First-principles data

Ag4Zn2Si2Se5S3 (P1) by PBEsol+U (remark: doubtful: it includes the strain energy of another functional's geometry) → Ag2ZnSiS4–Ag2ZnSiSe4 mixing energy (Pc endmembers as reference) -1.005 meV per atom